DFT results

Calculations on the La-Ag-Ga compound La$_{2}$AgGa$_{2}$ (C2/m) with r²SCAN yield a hyperbolic window width of 0.00 eV and a mean imaginary part of the interband dielectric function from 800 to 2500 nm of 35.

Calculations on the Ir-Mn-Al compound Ir$_{2}$MnAl (P4/mmm) with r²SCAN yield a ρλ product along the least favorable axis of 14.6 ×10⁻¹⁶ Ω m².

With r²SCAN+rVV10 shifted to the HSE06 gap, we obtain for cesium potassium lead arsenide (CsKPb$_{2}$As$_{2}$) (P3m1) a refractive index at 589 nm (E ⊥ c) of 4.09 and a refractive index for 589 nm light polarised parallel to the c-axis of 3.02.

With r²SCAN+U, we obtain for nickel(II) orthosilicate spinel an average spin moment per Ni atom including induced moments of 2 Bohr magnetons.

Calculations on calcium nickel silicide (Ca$_{3}$Ni$_{3}$Si$_{2}$) (Pnma) with r²SCAN yield a shear modulus of 34.1 GPa, a tensile modulus of 84.8 GPa, a ν of 0.24, a crystal density of 3.59 g/cm³, a bulk modulus under hydrostatic loading of 53.8 GPa and a universal anisotropy index A^U of 0.89.

Calculations on vanadium platinum nitride (V$_{2}$PtN) (R$\bar{3}$m) with r²SCAN yield a Fermi-level density of states g(E$_{F}$) in the presence of SOC of 0.62 per eV per atom and a cohesive energy E$_{c}$ including the spin-orbit interaction of 5.72 eV atom⁻¹.

Calculations on silver aluminum sulfide (Ag$_{9}$AlS$_{6}$) (P1) with r²SCAN yield a C$_{44}$ of 8.9 GPa, a C$_{55}$ of 10.6 GPa, a C$_{66}$ of 13.2 GPa, a C$_{14}$ of -0.1 GPa, a C$_{15}$ of 1.0 GPa and a C$_{16}$ of 1.1 GPa.

Calculations on Th(BH$_{4}$)$_{3}$ (Fm$\bar{3}$c) with r²SCAN yield an on-site magnetic moment m_Th of 0.24 Bohr magnetons.

With r²SCAN, we obtain for W8Fe (I4/mmm) an abs(m$_{spin}$) on Fe (SOC) of 2.72 Bohr magnetons.

Calculations on Ag$_{2}$RuO$_{2}$F$_{4}$ (C2/m) with r²SCAN+rVV10 yield a C$_{11}$ of 32.0 GPa, a C$_{12}$ of 20.0 GPa, a C$_{13}$ of 11.4 GPa, a C$_{22}$ of 46.6 GPa, a C$_{23}$ of 31.9 GPa and a C$_{33}$ of 65.9 GPa.

With r²SCAN, we obtain for Y2Cu2O2SeS (P4mm) a principal component of the electric field gradient at the copper site of 1.39 ×10²¹ V/m², a Cu quadrupolar asymmetry parameter η$_{Q}$ of 0.46, an abs(C$_{Q}$) for Cu of 7.38 MHz, a highest Cu NQR frequency of 3.82 MHz, a principal component of the electric field gradient at the oxygen site of 1.10 ×10²¹ V/m² and an O quadrupolar asymmetry parameter η$_{Q}$ of 0.24.

Calculations on KCePdSe3 (P21/m) with r²SCAN+rVV10 yield a mean K Bader volume of 21.1 Å³, a mean Ce Bader volume of 19.5 Å³, a mean Pd Bader volume of 19.6 Å³ and a mean Se Bader volume of 34.5 Å³.

Calculations on yttrium scandium sulfide (YScS$_{2}$) (R3m) with r²SCAN yield an imaginary part of the dielectric constant due to interband transitions at 3 eV of 1.8 and an imaginary part of the dielectric constant due to interband transitions at 5 eV of 5.9.

With r²SCAN shifted to the HSE06 gap+SOC, we obtain for AuAsAt (P$\bar{1}$) a n (λ = 589 nm, E at 29° to b) of 2.95, a 589 nm refractive index for polarization 46° off the c-axis of 3.23 and an index of refraction at 589 nm along a principal axis tilted 29° from a of 3.99.

With r²SCAN+rVV10, we obtain for sodium protactinium telluride (Na$_{2}$PaTe$_{3}$) (C2/m) an energy above hull (E$_{hull}$) of 0.0 meV per atom, a cohesion energy of 3.94 eV atom⁻¹ and a crystal density of 5.66 g/cm³.

With r²SCAN, we obtain for the Ni-Rh-Ga compound NiRh$_{4}$Ga$_{5}$ (P4/mmm) a bulk modulus B$_{0}$ of 203 GPa.